DFT results

According to r²SCAN+rVV10, the Sc-Co-In compound Sc5Co2In4 (Pbam, no. 55) has a ΔEf of -0.50 eV/atom. According to DFT (LDA), ordered ZrSe0.5Te1.5 (Pm, no. 6) (remark: doubtful: it includes the strain energy of another functional's geometry) has a ΔEf of -0.98 eV/atom. According to MS-B86bl, Zn5S3Se2 (Immm) (remark: doubtful: it includes the strain energy of another functional's geometry) has a ΔEf of -0.34 eV/atom. At the mBEEF level, trilead tetraoxide (P42/mbc, no. 135) (remark: doubtful: it includes the strain energy of another functional's geometry) shows a ΔEf of -1.16 eV/atom. As measured, it has a formation enthalpy of -734.7 kJ/mol (tetragonal, 298 K).